DFT results

K2PdAs2 (Cmcm) was studied in HSEsol, where its calculated smallest direct band-gap energy E_g,dir equals 1.80 eV and its mass density equals 3.81 g/cm³.
RbCrF3 (P4/mbm) was studied in r2SCAN+U, where its mass density equals 4.22 g/cm³ and its formation energy with respect to competing phases equals 34 meV atom⁻¹.
Dy3HgC (Pm-3m) was studied in DFT-PBE, where its formation energy equals -0.38 eV/atom.
Within DFT-r2SCAN, PbTi2F10 (P-1) is found to have a magnetic moment of 0.00 Bohr magnetons per atom.
LiYSe2 (R-3m) was studied in DFT-HSE06, where its calculated smallest direct band-gap energy E_g,dir equals 3.64 eV, its mass density equals 4.58 g/cm³ and its formation energy with respect to competing phases equals -42 meV atom⁻¹.
Cs3MoF6 (P-31c) was studied in DFT-PBE, where its largest site-resolved magnetic moment equals 1.71 μ_B, its saturation magnetic polarisation J_s equals 0.13 T and its ferromagnetic stabilization energy relative to the lowest competing magnetic order equals 0.0 meV per magnetic atom.
Within DD-r2SCANH, NaBeP (P63/mmc) is found to have a DD-r²SCANH E_g(min. direct) − E_g(fundamental) of 0.45 eV.
Within r2SCAN+rVV10, CsInS2 (R-3m) is found to have a magnetic moment of 0.00 Bohr magnetons per atom.
Within r2SCAN+rVV10, NdSn4Sb5 (R-3m) is found to have a volume per atom of 29.6 Å³/atom.
P2Te3 (Cm) was studied in r2SCAN+rVV10, where its energy of exfoliation equals 15.7 meV Å⁻².
Within DD-r2SCANH with spin-orbit coupling, ThGeO4 (P4/nbm) is found to have a DD-r²SCANH E_g(min. direct) − E_g(fundamental) of 0.14 eV.
NaMnCl4 (P21/c) was studied in r2SCAN+U, where its maximum spin polarization of the current over all directions equals 0.0 %, its max. AM spin splitting equals 0.00 eV, its average altermagnetic (AM) splitting of opposite-spin bands equals 0.000 eV and its E(lowest non-altermagnetic order) − E(lowest altermagnetic order) equals -32.2 meV per magnetic atom.
Within PBEsol+U+V (U and V by linear response), Fe2P2O7 (C2/m) (element: Fe) is found to have a maximum local magnetic moment (PBEsol+U+V) of 3.46 μ_B.
Experimentally, ICl (P21/c) has a formation enthalpy of -35 kJ/mol (monoclinic). Within r2SCAN+D4, iodine(I) chloride (ICl) (P21/c) is found to have a formation energy of -0.24 eV/atom.
Within DFT-PBE, potassium tetrafluoroferrate(III) (KFeF4) (Cmcm) is found to have a magnetic moment of 0.00 Bohr magnetons per atom.
Within DFT-r2SCAN, dimercury sulfate (Hg2SO4) (I-4m2) is found to have a magnetic moment of 0.00 Bohr magnetons per atom.